Calculated properties

Q: What does r2SCAN meta-GGA give for ScBe₄Al in F-43m, cubic?
A: The bulk modulus K is 104 GPa.

Task: estimate the r2SCAN meta-GGA result for GdNiBi in F-43m, cubic.
Answer: bulk modulus K 85 GPa

Task: estimate the r2SCAN meta-GGA result for SmMgIn in P-62m, hexagonal.
Answer: bulk modulus K 56 GPa

Q: What does r2SCAN meta-GGA give for LaNi₂Be₃ in P6/mmm, hexagonal?
A: The bulk modulus K is 110 GPa.

Q: What does r2SCAN meta-GGA give for antiperovskite Mn3CuN in Pm-3m?
A: The bulk modulus K is 132 GPa.

Q: What does r2SCAN meta-GGA give for ReGaSi in P3₂12, trigonal?
A: The bulk modulus K is 230 GPa.

Q: What does r2SCAN meta-GGA give for iron diarsenide in Pnnm, orthorhombic?
A: The bulk modulus K is 150 GPa.

Task: estimate the DFT (PBE) result for NiAs-type titanium monoantimonide.
Answer: bulk modulus K 91 GPa

Q: What does DFT (PBE) give for Y4Ru5Ir3B8 in C2?
A: The bulk modulus K is 188 GPa.

Q: What does r2SCAN meta-GGA give for CaAlSi in P6₃/mmc, hexagonal?
A: The bulk modulus K is 60 GPa.

Q: What does r²SCAN+rVV10 give for Ba₂Sn in Fm-3m, cubic?
A: The bulk modulus K is 21 GPa.

Task: estimate the r²SCAN+rVV10 result for YCuOSe in P4/nmm.
Answer: bulk modulus K 95 GPa